Computed values

crystal  symmetry  method  relative weight of the Rashba component in the HSE06 conduction-band-edge spin texture [%]  proportion of conduction band edge spin polarization along one axis, HSE06 hybrid functional [%]  overall weight of one spin axis in the CB-edge spin texture with the HSE06 hybrid functional [%]  valley splitting at the valence band maximum (HSE06) [meV]  difference between the minimum direct gap and the fundamental gap (HSE06+SOC) [eV]
AgBiO$_{2}$  Pca2$_{1}$  HSE06 with spin-orbit coupling  39  99  98  0.000  0.00
AgGa$_{2}$AsS$_{2}$  P$\bar{4}$m2  HSE06 with spin-orbit coupling  0.00  50  50  0.000  0.00
CsBi(CO$_{3}$)$_{2}$  P2$_{1}$  HSE06 with spin-orbit coupling  13  100  98  0.000  0.13
LiCa$_{7}$Y$_{2}$BiS$_{4}$F$_{16}$  I4mm  HSE06 with spin-orbit coupling  63  98  50  0.000  0.10